At the hybrid DFT (HSE06) level, Zn on C's site in 3C-SiC in F-43m (with the pure elements as reservoirs) (remark: not checked against measurements) shows a defect formation energy E^f for a mid-gap Fermi level of 6.93 eV, a q minimizing the formation energy E<sub>f</sub>(q) at E<sub>F</sub> = E<sub>g</sub>/2 above the VBM of 1 e, a formation energy (charge +4, Fermi level at VBM) of 3.76 eV, a formation energy (charge +2, Fermi level at VBM) of 4.88 eV, a formation energy (charge +1, Fermi level at VBM) of 5.82 eV and a formation energy (charge 0, Fermi level at VBM) of 7.62 eV.
According to r²SCAN with HSE06 band edges, Ag at the Hf position (Ag<sub>Hf</sub>) in monoclinic hafnium dioxide in #14 (Δμ<sub>i</sub> = 0 for all elements, relative to the elemental phases) (remark: not checked against measurements) has a defect formation energy E^f for a mid-gap Fermi level of 11.13 eV and a q minimizing the formation energy E<sub>f</sub>(q) at E<sub>F</sub> = E<sub>g</sub>/2 above the VBM of -2 e.